DFT results

* monoclinic HfO2, N_O–H_i complex, on the O site with 3 Hf neighbours at a mean 2.08 Å, net spin 1 μB at charge +3 and 0 μB at charge +2, in a metastable form at charge +3: HSE06 hybrid DFT (remark: it has rearranged away from the named sites; one charge is never the lowest (negative U); the pair isn't bound at some charges; the host also self-traps holes; such energies were too low in their lab check) vertical photoionization energy (hole release from charge +3) 2.00 eV
* β-Si3N4, Ag_i defect, net spin 1 μB at charge -2 and 0 μB at charge -3: HISS (remark: one charge is never the lowest (negative U); such values missed their lab check) vertical photoionization energy (electron release from charge -3) 1.55 eV, vertical emission energy if radiative (hole capture at charge -3) 5.07 eV
* wurtzite GaN [No. 186], W_i defect, net spin 2 μB at charge +2 and 1 μB at charge +1, in a metastable form at charge +1: r2SCAN meta-GGA (remark: such energies were too low in their lab check) vertical photoionization energy (electron release from charge +1) 0.65 eV, vertical emission energy if radiative (hole capture at charge +1) 1.72 eV
* Hf1 O4 Zr1 [No. 7], Ga_Hf defect, net spin 2 μB at charge +1 and 1 μB at charge 0, in a metastable form at charge +1: r2SCAN meta-GGA (remark: the same atoms are lower as another defect; one charge would lose its carrier to a band; the host also self-traps holes; such energies were too low in their lab check) vertical photoionization energy (hole release from charge +1) 0.61 eV
* alpha-quartz SiO2 [No. 154], Pt_i defect, net spin 1 μB at charge -1 and 0 μB at charge -2, in a metastable form at charge -2: HISS (remark: one charge is never the lowest (negative U); such values missed their lab check) vertical photoionization energy (electron release from charge -2) 3.31 eV, vertical emission energy if radiative (hole capture at charge -2) 5.66 eV
* 4H-SiC [P63mc], S on Si's site, on the quasi-cubic site of Si, net spin 0 μB at charge 0 and 1 μB at charge -1, in a metastable form at charge 0: DD-r2SCAN (remark: such values missed their lab check) vertical photoionization energy (electron release from charge -1) 1.08 eV, vertical emission energy if radiative (hole capture at charge -1) 2.42 eV, vertical photoionization energy (hole release from charge 0) 3.46 eV
* cubic In2O3, Va_O–H_i complex, net spin 1 μB at charge +2 and 0 μB at charge +1, in a metastable form at charge +1: r2SCAN meta-GGA (remark: one charge is never the lowest (negative U); the pair isn't bound at some charges; such energies were too low in their lab check) vertical photoionization energy (electron release from charge +1) 0.43 eV
* diamond cubic Si, Ge_i defect, net spin 0 μB at charge 0 and 1 μB at charge -1: HSE06 hybrid DFT (remark: one charge would lose its carrier to a band; such energies were too low in their lab check) vertical photoionization energy (electron release from charge -1) 0.05 eV, vertical emission energy if radiative (hole capture at charge -1) 1.09 eV